First-principles data

DFT-r2SCAN predicts that Ca(OH)At (C2/m) has an atomic volume of 22 A^3/atom.

r2SCAN+rVV10 gives BiSrAs (P21/m) an atomic volume of 30 A^3/atom.

r2SCAN+rVV10 predicts that HgCuNa2Cl6 (P1) has an atomic volume of 24 A^3/atom.

r2SCAN+rVV10 gives InCs4Cl5 (I4) an atomic volume of 39 A^3/atom.

DFT-r2SCAN gives RhZr3Hf2 (Cmmm) an atomic volume of 21 A^3/atom.

DFT-r2SCAN gives GaCuCoV (F-43m) an atomic volume of 12 A^3/atom.

r2SCAN+rVV10 gives C14H10O6S (P21/m) an atomic volume of 9 A^3/atom.

DFT-r2SCAN gives Dy3S2Cl5 (Pnma) an atomic volume of 23 A^3/atom.

DFT-r2SCAN predicts that IrNi3Ca2As4 (P-4m2) has an atomic volume of 17 A^3/atom.

r2SCAN+rVV10 predicts that C7H14CdN2O11P2 (P-1) has an atomic volume of 9 A^3/atom.

r2SCAN+rVV10 predicts that Na3IBr2 (Immm) has an atomic volume of 28 A^3/atom.

DFT-r2SCAN gives Fe4ZrB4 (P42/nmc) an atomic volume of 9 A^3/atom.